{"formula": "MnGeTe3", "sg": "No. 148", "case": "free-standing 2D crystal, 2 layers", "xc": "LDA", "net spin moment [μB per atom]": 0.7}
{"formula": "potassium calcium selenide K8CaSe9", "sg": "No. 1", "case": "close pair", "xc": "PBEsol", "remark": "doubtful", "pair interaction energy (negative = attractive) [eV]": 0.049}
{"formula": "beryllium copper sulfide BeCuS2", "sg": "No. 115", "xc": "GAM", "N(E) within ~0.4 eV of E_F [states/eV per atom]": 0.549}
{"formula": "ReSeTe", "case": "As substituting for Se (site 1 of 2) in a sheet, 1 in 12", "xc": "SCAN+rVV10", "remark": "doubtful", "vacuum work function [eV]": 4.9}
{"formula": "titanium indium sulfide Ti3InS6", "sg": "No. 164", "case": "P on the S site (site 1 of 3), 1 in 18", "xc": "rVV10", "N(E) within ~0.4 eV of E_F [states/eV per atom]": 0.374}
{"formula": "Mg-Hf-Zr-Ag compound MgHfZrAg", "sg": "No. 99", "case": "(110) slab, 4.5 Å film", "xc": "PBEsol", "N(E) within ~0.2 eV of E_F [states/eV per atom]": 0.757}
{"formula": "Ga6AlPAs6", "sg": "No. 160", "case": "neutral Ga vacancy (site 6 of 6), 42-atom cell", "xc": "HSE06", "calculated largest eigenvalue gap in the neighborhood of the Fermi level [eV]": 0.707, "calculated HOMO-LUMO gap [eV]": 0.000}
{"formula": "ScSbTe3", "sg": "Pnma", "case": "(010) surface, 6.3 Å film", "xc": "PET-OMat-S (machine-learned potential)", "surface energy σ [J/m^2]": 0.5}
{"formula": "BaMnAs2O8(110) surface", "sg": "No. 12", "case": "8.9 Å film", "xc": "r2SCAN+rVV10", "remark": "not the ground state", "net spin moment [μB per atom]": 0.2}
{"formula": "Mg2SiO4", "sg": "No. 164", "case": "Bi on the Si site, 1 in 6", "xc": "PBEsol", "net spin magnetisation per cell [μ_B]": 1, "largest local magnetic moment (spin contribution) [μ_B]": 0.264}
{"formula": "Mo-Fe-Ir compound MoFe3Ir12", "sg": "No. 123", "xc": "MACE-MPA-0 (machine-learned potential)", "remark": "not the ground state", "C44 [GPa]": 230.5, "Poisson's ratio (Hill)": 0.241}
{"formula": "zirconium rhodium arsenide ZrRhAs", "sg": "No. 62", "case": "(010) slab, 5.9 Å film", "xc": "PBEsol", "surface energy σ [J/m^2]": 2.2}
{"formula": "Mg-Hf-Ir compound MgHf5Ir6", "sg": "No. 71", "case": "(001) slab, 13.0 Å film", "xc": "HSEsol", "calculated E_gap [eV]": 0.0}
{"formula": "Ti-Ir-Cu-Al compound TiIrCuAl", "sg": "No. 216", "xc": "PET-OMAD-S (machine-learned potential)", "mean atomic volume [Å³/atom]": 14}
{"formula": "Hf6Sb2As", "sg": "No. 189", "xc": "PET-OMat-S (machine-learned potential)", "bulk modulus B_0 [GPa]": 123}
{"formula": "palladium fluoride PdF3", "sg": "No. 150", "case": "(10-10) slab, 15.6 Å film", "xc": "PBEsol", "surface energy σ [J/m^2]": 0.3}
{"formula": "η-Ti3Cu3O", "xc": "optPBE-vdW", "remark": "doubtful: it includes the strain energy of another functional's geometry", "formation energy [eV per atom]": -0.9}
{"formula": "Al3In2GaP4As2", "sg": "No. 8", "xc": "HSE06", "In5GaP4As2–Al5GaP4As2 mixing energy (Cm endmembers as reference) [meV per atom]": 11.14}
{"formula": "W3CrCN3", "sg": "P3m1", "xc": "r2SCAN", "unit cell dimension a [Å]": 2.839, "c-axis length [Å]": 11.17}
{"formula": "Cs2Li4AsSb", "sg": "Pmm2", "case": "neutral Sb vacancy, 32-atom cell", "xc": "AM05", "remark": "doubtful: the moment doesn't fit the electron count, so bands are partly filled on this k-mesh", "net spin magnetisation per cell [μ_B]": 0.746, "largest local magnetic moment (spin contribution) [μ_B]": 0.008}
{"formula": "MgGeN2", "sg": "No. 122", "case": "As on the N site, 1 in 20", "xc": "r2SCAN", "substitution energy E_sub [eV]": 3.0}
{"formula": "Pt3BSi8P6", "sg": "No. 1", "case": "middle pair", "xc": "HSE06", "calculated largest eigenvalue gap in the neighborhood of the Fermi level [eV]": 0.343, "calculated HOMO-LUMO gap [eV]": 0.302}
{"formula": "iridium palladium telluride IrPd2Te6", "sg": "No. 162", "case": "(10-10) slab, 12.3 Å film", "xc": "LDA", "N(E) within ~0.2 eV of E_F [states/eV per atom]": 0.626}
{"formula": "Co-Ni-Zn compound CoNi2Zn", "sg": "No. 166", "case": "(11-20) slab, 3.8 Å film", "xc": "PBEsol", "mean nearest-neighbor separation [Å]": 2.360, "vertical distance between the film's topmost and bottommost nuclei [Å]": 2.752, "minimum atomic pair distance r_min [Å]": 2.179}
{"formula": "VMo3Ge5Si3", "sg": "No. 6", "case": "neutral Si vacancy (next to 2 Ge, 2 Mo and 2 V), 24-atom cell, from the pure elements", "xc": "LDA", "remark": "doubtful: it includes the strain energy of another functional's geometry", "E_f [eV]": 3.7}
{"formula": "In2AlAsSb2", "sg": "No. 1", "xc": "TASK", "median of the energy distribution of optical transitions [eV]": 4.193}
{"formula": "Hg5ZnTe6", "sg": "P3m1", "xc": "r2SCAN", "unit cell dimension a [Å]": 4.593, "c-axis length [Å]": 22.56}
{"formula": "orthorhombic perovskite ZnGeO3", "case": "Fe on the Zn site, 1 in 8", "xc": "PBEsol", "calculated largest eigenvalue gap in the neighborhood of the Fermi level [eV]": 0.617, "calculated HOMO-LUMO gap [eV]": 0.000}
{"formula": "Pb3SeTe2(010) surface", "sg": "No. 15", "case": "6.7 Å film", "xc": "mBEEF", "remark": "doubtful: it includes the strain energy of another functional's geometry", "surface energy σ [J/m^2]": 0.5}
{"formula": "V-Ir-Al compound V6IrAl", "sg": "No. 200", "case": "neutral antisite vanadium on the Ir sublattice, 32-atom cell", "xc": "rSCAN", "N(E) within ~0.4 eV of E_F [states/eV per atom]": 0.894}
{"formula": "Sn4Ge3", "sg": "P1", "xc": "HSE06", "N(E) within ~0.4 eV of E_F [states/eV per atom]": 0.052}
{"formula": "LiCa2NSe", "sg": "No. 123", "case": "neutral antisite Li on the Ca sublattice, 40-atom cell, from the pure elements", "xc": "r2SCAN", "remark": "doubtful: it includes the strain energy of another functional's geometry", "E_f [eV]": 2.0}